Within r²SCAN+rVV10, Nb₂WSe₂S₄ (Cm, No. 8) is found to have a Nb 4d projected DOS at the Fermi level (states/eV per Nb atom) of 0.72, a W 5d projected DOS at the Fermi level (states/eV per W atom) of 0.26, a Se 4p projected DOS at the Fermi level (states/eV per Se atom) of 0.044 and a S 3p projected DOS at the Fermi level (states/eV per S atom) of 0.092.